Al6 Mg1 Ni4 O16 Si1 (space group No. 122) by r2SCAN -> net spin moment 0.00 μB per atom
ScGaSb2 (space group P2/m) by r2SCAN+rVV10 -> net spin moment 0.00 μB per atom
C1 La1 O1 (space group No. 12) by r2SCAN+rVV10 -> net spin moment 0.00 μB per atom
Sc2CrS4 (space group I41/amd) by r2SCAN (remark: the magnetic order is undecided) -> net spin moment 0.00 μB per atom
Mn2 Ru3 Zr1 (space group No. 164) by r2SCAN -> net spin moment 0.00 μB per atom
Co1 Fe7 Hf4 (space group No. 164) by r2SCAN -> net spin moment 1.22 μB per atom
Ga1 K1 Te2 (space group No. 43) by r2SCANh -> net spin moment 0.00 μB per atom
Cu3 Fe1 O5 Sr2 (space group No. 63) by r2SCAN+U -> net spin moment 0.00 μB per atom
O5 Pt3 Rh1 (space group No. 6) by r2SCAN -> net spin moment 0.00 μB per atom
As1 Ni1 Sb1 (space group No. 9) by r2SCAN -> net spin moment 0.00 μB per atom
Ca2 Mo1 Ni1 O6 (space group No. 14) by r2SCAN -> net spin moment 0.00 μB per atom
Hg1 Mn4 Te4 (space group No. 139) by HSE06 -> net spin moment 0.00 μB per atom
C2 Cr2 Ge1 Mn4 Si1 (space group No. 38) by r2SCAN -> net spin moment 0.39 μB per atom
Fe1 O4 P1 (space group No. 82) by r2SCAN+U -> net spin moment 0.00 μB per atom
Mo1 N4 Ti1 Zn2 (space group No. 166) by r2SCAN -> net spin moment 0.00 μB per atom
Co1 Fe1 Mg3 S5 (space group No. 1) by r2SCAN -> net spin moment 0.10 μB per atom
Bi1 Cu1 O4 Ti1 (space group No. 39) by r2SCAN+rVV10 -> net spin moment 0.00 μB per atom
Cr1 Ge1 Ti2 (space group No. 216) by r2SCAN -> net spin moment 0.00 μB per atom
O5 Si1 Sn2 Zn1 (space group No. 107) by r2SCAN+rVV10 -> net spin moment 0.00 μB per atom
Al1 La1 O3 (space group No. 63) by r2SCAN -> net spin moment 0.00 μB per atom
ErHfZnSi2 (space group C2/m) by r2SCAN (remark: 4f moments left out) -> net spin moment 0.00 μB per atom
Fe2 Nb1 Sb1 (space group No. 225) by r2SCAN+rVV10 -> net spin moment 0.00 μB per atom
Gd1 O1 (space group No. 123) by r2SCAN (remark: the magnetic order is undecided) -> net spin moment 2.03 μB per atom
Fe5 Si1 (space group No. 194) by r2SCAN -> net spin moment 2.07 μB per atom
Cu2 O6 V3 (space group No. 2) by r2SCAN+U -> net spin moment 0.00 μB per atom
La1 Mg1 O4 Y1 (space group No. 129) by r2SCAN -> net spin moment 0.00 μB per atom
Li2 Pb2 S3 (space group No. 12) by HSE06 -> net spin moment 0.00 μB per atom
CdSb4Se4 (space group P-3m1) by r2SCAN+rVV10 -> net spin moment 0.00 μB per atom
As2 Ga1 Mn1 (space group No. 122) by r2SCAN -> net spin moment 1.00 μB per atom
Ba2 O24 Re3 Sr6 Ti5 (space group No. 35) by r2SCAN+U (remark: the magnetic order is undecided) -> net spin moment 0.07 μB per atom
I3 Pb1 Rb1 (space group No. 62) by r2SCAN+rVV10 -> net spin moment 0.00 μB per atom
Ca1 N2 Ni1 Sn1 (space group No. 12) by r2SCAN -> net spin moment 0.00 μB per atom